DFT results

## Si0.5Ge0.5(100)-(2×1), with one Cl on each dimer atom, reaction Cl* + Ge2H6 → H* + GeH2(GeH3)Cl, 1.22 nm² cell
r2SCAN+rVV10 results
remark: one random arrangement of the alloy
Ge–Cl separation at the saddle point for the bond that forms: 2.64 Å
H–Si separation at the saddle point for the bond that forms: 1.58 Å
d_TS(Cl–Si) of the bond cleaved in the reaction: 2.36 Å
d_TS(Ge–H) of the bond cleaved in the reaction: 1.95 Å
lower bound on the magnitude of the imaginary vibrational frequency at the transition state: 190 cm^-1
ZPE correction to E_TS (reference: separated reactants): 0.00 eV